Computed values

Crystal	Symmetry	System	Method	Remark	Result
wurtzite HgS	-	(101̄0) slab, 3.6 Å thick film	WC	-	surface energy σ 0.3 J/m^2
monoclinic TiMoS₄	Cm	freestanding sheet, 1-layer	PET-MAD-S 1.6 (machine-learned potential)	doubtful: it includes the strain energy of another functional's geometry	E_form -1.1 eV/atom
chalcopyrite LiInTe₂	-	(110) slab, 6.9 Å thick film	HSE06@PBE	-	CBM depth below vacuum 3.6 eV
hexagonal NiSe	P63/mmc	(10-10) surface, 6.3 Å film	r²SCAN	-	surface energy σ 0.5 J/m^2